Fe3Ni8Si5 (#221) by PBE → volume 11.2 Å³/atom